Computed values

crystal  symmetry  case  functional  remark  net magnetic moment μ [Bohr magnetons per atom]
VPb2I6  C2/m  on the lattice of VSn2I6  r2SCAN+rVV10  -  0.33
Tl2MnSnS4  I-42m  -  PBEsol+SOC  -  0.00
LiLu2RuO6  P21/c  -2.4% uniaxial strain along [010]  LDA  -  0.30
Hf3V2In  Cmmm  -  PBEsol+SOC  -  0.73
TaV2MoO6  R3  at 5 GPa  r2SCAN+rVV10  doubtful  0.30
EuB2  I4/mmm  on the lattice of EuC2  PBEsol  -  2.16
MnPd5  Cmmm  -  HSE06  -  1.01
Lu2Mn3NiSn4  C222  -  r2SCAN  -  1.19
Eu4CdSTe4  R3m  -  HSE06  -  2.80
ReAgF6  R-3  -  OFR2  -  0.25
TaFe2Al  Fm-3m  on the lattice of VFe2Al  rSCAN  -  0.00
Mn2FeAl3  P4/mmm  +6.75% shear strain between [001] and [110]  optB86b-vdW  -  0.68
Zr2VIn3  R-3m  on the lattice of Zr2VAl3  HSE06  -  0.29
CoC2N2SeS  Cm  -  rVV10  -  0.14
MnSi4  Im-3m  on the lattice of MnGe4  r2SCAN  -  0.64
Mn2CuMoO6  R3  -  r2SCAN-L  -  0.70